SevenNet-0 (machine-learned potential) run on La3IrAu in Cmcm finished: bulk modulus = 46 GPa
SOGGA run on LiAgSb2O4 in Pm finished: bulk modulus = 37 GPa
DFT (PBEsol) run on CoPtCuAl5 in #99 finished: bulk modulus = 128 GPa
PET-OMat-S (machine-learned potential) run on WIrO4 in #65 (remark: doubtful: it relaxed to a cell whose proportions differ from the given one's by over 8%) finished: bulk modulus = 244 GPa
r2SCAN meta-GGA run on Fr3K2AgSb2 in #166 finished: bulk modulus = 15 GPa
PET-OMAD-S (machine-learned potential) run on BaCa2Mg in P4/mmm finished: bulk modulus = 16 GPa
DFT (PBEsol) run on Ba3As2Sb in #189 finished: bulk modulus = 35 GPa
PET-OMat-S+D3(BJ) (machine-learned potential) run on beryllium selenide in #164 finished: bulk modulus = 39 GPa; vs measured: BeSe (F-43m): bulk modulus = 92.2 GPa
PET-OMAD-S (machine-learned potential) run on CaIrGaSn in Cmc21 finished: bulk modulus = 75 GPa
MEAM (force field) run on CoNi3 in #44 finished: bulk modulus = 203 GPa
HISS run on CaYPS in #160 finished: bulk modulus = 72 GPa
PET-OMAD-S (machine-learned potential) run on LiSrP in Pnma finished: bulk modulus = 42 GPa